crystal & system & theory & remark & relaxation energy (charge +3, from the geometry of charge +2) [eV] & Huang Rhys factor (charge +3, from the geometry of charge +2) & effective phonon energy (charge +3, along the +3/+2 configuration coordinate) [meV] & relaxation energy (charge +2, from the geometry of charge +3) [eV] & Huang Rhys factor (charge +2, from the geometry of charge +3) & effective phonon energy (charge +2, along the +3/+2 configuration coordinate) [meV] \\
\hline
monoclinic hafnia & Hf interstitial ($\mathrm{Hf_{i}}$), total magnetic moment 1 μB for q = +3 and 0 μB for q = +2 & HISS & such values missed their lab check & 0.93 & 29 & 25 & 0.80 & 26 & 23 \\